DFT results

Q: What does DFT (PBEsol) give for rutile TiO2 ((101) film at -1% biaxial strain, space group P21/c) (remark: not checked against measurements)?
A: The E(strained) − E(stress-free) is 7.1 meV per formula unit and the average in-plane stress (tensile positive) is -3.8 GPa.